L10 MnGa in P4/mmm, tetragonal by PBEsol+DMFT at 600 K with a fixed double counting, paramagnetic => PM-state E_gap (DMFT) 0.0 eV, maximum root-mean-square z component of the instantaneous local moment in DMFT 3.22 Bohr magnetons, maximum single-axis long-lived local moment of the paramagnetic phase from DMFT 2.90 Bohr magnetons
Sb₂SiTe₄ in R3̄m, rhombohedral by r2SCAN+D4 => theoretical minimum direct energy gap 0.27 eV
NiAs-type BaO by diffusion Monte Carlo on cohesion (with LDA's fixed nodes) => diffusion Monte Carlo cohesive energy 5.05 eV atom⁻¹ [observed: BaO (Fm-3m): cohesive energy 5.0837 eV per atom (0 K)]
HgGa₂Se₃ in Pmma, orthorhombic by r2SCAN meta-GGA => theoretical band-gap energy 0.47 eV
TiV₅ in P1̄, triclinic by DFT (PBEsol) => formation enthalpy 0.04 eV atom⁻¹
NaBC in P6₃/mmc, hexagonal by r2SCAN meta-GGA => B_0 144 GPa
Mn₂Al in I4/mmm, tetragonal, ISPIN = 1 by r2SCAN meta-GGA => ρ 6.71 g cm⁻³, atomization energy per atom 3.33 eV atom⁻¹, N(E_F) 0.96 per eV per atom
NdCu2Al in P63/mmc by r2SCAN meta-GGA => cell volume per atom 18.9 Å³ per atom
ilmenite-type ZnTiO₃ by HSE06 hybrid DFT => theoretical band-gap energy 4.86 eV [observed: band gap 3.1 eV]
NaSrBr3 in R-3, (0001) surface by r2SCAN meta-GGA => ionization potential (IP) 8.08 eV
TaGaAl2 in I4/mmm, (112) surface by r2SCAN meta-GGA => work function 4.36 eV
Ti₃Si₂ in P4/mbm, tetragonal, (2 0 1) surface plane by r2SCAN meta-GGA => work function 4.34 eV
ordered Sr₀.₅Ca₀.₅O₂ in C2/m, monoclinic by r2SCAN meta-GGA => ρ 4.09 g cm⁻³, signed distance to the hull of all other phases (positive above) 53 meV/atom, atomization energy per atom 4.62 eV atom⁻¹
MnSc2Se2S2 in Imma, (011) surface by r2SCAN meta-GGA => E_surf 0.72 J/m^2
ordered InSb₀.₅P₀.₅ in I4̄2d, tetragonal by r2SCAN, Reuss's bound at 300 K => bulk modulus (Reuss bound) at 300 K calculated with r²SCAN 53.1 GPa
GdCo2Ni2B in Cmm2, (111) surface by r2SCAN meta-GGA => E_surf 2.05 J/m^2
ScCuAl in Amm2 by r2SCAN meta-GGA => ρ 4.63 g cm⁻³, signed distance to the hull of all other phases (positive above) 47 meV/atom, atomization energy per atom 4.28 eV atom⁻¹, N(E_F) 0.70 per eV per atom
rock-salt KI by r2SCAN+rVV10 => magnetization M 0.00 μ_B/atom
Y2Ru2O7 in Fd-3m, u: 5.1, double counting: following, bands: r2scan, kelvin: 600 by r2SCAN+DMFT at 600 K with U = 5.1 eV, paramagnetic => PM-state E_gap (DMFT) 0.0 eV, maximum single-axis long-lived local moment of the paramagnetic phase from DMFT 1.65 Bohr magnetons, maximum root-mean-square z component of the instantaneous local moment in DMFT 2.05 Bohr magnetons
Ca₅Y₃S₈ in R3̄m, rhombohedral by r2SCAN meta-GGA => shear modulus μ 50.1 GPa, Young's modulus of elasticity 123 GPa
rock-salt ZrN in Fm3̄m, cubic, species: N2 by r2SCAN meta-GGA => ΔE for N₂ release 7.34 eV per molecule, mass of N₂ liberated in step 1 per unit mass of starting material 6.7 %
MnAl₃ in P6̄m2, hexagonal by r2SCAN meta-GGA => B_0 94 GPa
L21 Co₂ZrAl by r2SCAN+DMFT at 600 K with a fixed double counting, paramagnetic => PM-state E_gap (DMFT) 0.0 eV, maximum root-mean-square z component of the instantaneous local moment in DMFT 1.41 Bohr magnetons, maximum single-axis long-lived local moment of the paramagnetic phase from DMFT 0.38 Bohr magnetons
YAu₃Ga₂ in Pnma, orthorhombic, (1 1 1) surface plane by r2SCAN meta-GGA => work function 4.20 eV